Calculated properties

With PBEsol, we obtain for scandium-doped wurtzite AlN (41.7% of cation sites) with dopants filling consecutive basal planes in turn (stress-free, Al28Sc20N48 cell) (remark: the same calculation in r2SCAN+rVV10 missed its lab check) a thickness-extensional coupling factor squared, k_t² of 12.9 %.
With rev-vdW-DF2//r²SCAN+rVV10, we obtain for F adsorbed on clean Al(111), coverage 10.9 nm⁻² (0.83 nm² cell) (remark: a rebuilt layer, which a real surface needn't reach; r2SCAN+rVV10 missed its lab check on level shifts) an electron work function of 5.72 eV and a work function change relative to the unmodified surface of 1.48 eV.
With RPBE//rev-vdW-DF2, we obtain for RuCp(CO) adsorbed on Ru(10-11) (remark: the same calculation in rev-vdW-DF2 missed its lab check) a formation energy referenced to solid Ru and gas-phase CH4, H2O and H2 of 6.79 eV.
Calculations on Ta at the coincidence interface of Ru(0001) with Al-terminated α-Al2O3(0001) (one solute atom per 0.76 nm², matched at 3:1 surface cells, rotated by 30°, Al2O3 strained by -1.6% and -1.6%) with r2SCAN (remark: not checked against measurements; an idealized interface, with no sites tried inside the Al2O3; the cell's two interfaces act on each other across the thin layer; a lower structure may exist; a lower, rearranged form isn't counted) yield a ΔE_seg for the most stable segregation site, bulk Ru substitutional reference (negative = attractive) of -0.45 eV.